With r2SCAN, we obtain for AlGaSc4O (Cmcm) an ωp of 1.26 eV, a root mean square (RMS) electron velocity on the Fermi surface of 2.46 ×10⁵ m/s, a ρλ of 83.3 ×10⁻¹⁶ Ω m², a minimum plasma frequency of 1.07 eV, a max. plasma freq. of 1.50 eV and a ρλ product along the best axis of 64.2 ×10⁻¹⁶ Ω m². With r2SCAN, we obtain for half-Heusler PdMgSb an ωp of 6.33 eV, a root mean square (RMS) electron velocity on the Fermi surface of 8.91 ×10⁵ m/s and a ρλ of 11.4 ×10⁻¹⁶ Ω m². Calculations on Sr7Pt3 (Pnma) with r2SCAN yield an ωp of 1.57 eV, a root mean square (RMS) electron velocity on the Fermi surface of 2.62 ×10⁵ m/s, a ρλ of 56.6 ×10⁻¹⁶ Ω m², a minimum plasma frequency of 1.43 eV, a max. plasma freq. of 1.78 eV and a ρλ product along the best axis of 45.6 ×10⁻¹⁶ Ω m². With r2SCAN, we obtain for InPd6Sr2 (C2/m) an ωp of 3.29 eV, a root mean square (RMS) electron velocity on the Fermi surface of 5.04 ×10⁵ m/s, a ρλ of 24.8 ×10⁻¹⁶ Ω m², a minimum plasma frequency of 3.02 eV, a max. plasma freq. of 3.73 eV and a ρλ product along the best axis of 20.0 ×10⁻¹⁶ Ω m².